DFT-PBE predicts that ordered Ta0.5Nb0.5Se4 in P422 (biaxially strained by +2.4% in the (001) plane) has a volume per atom of 24.3 Å³/atom.
SCAN gives intermetallic Cd7Sn in P4/mmm a density of states N(E) averaged over approximately EF ± 0.2 eV of 0.353 states/eV per atom.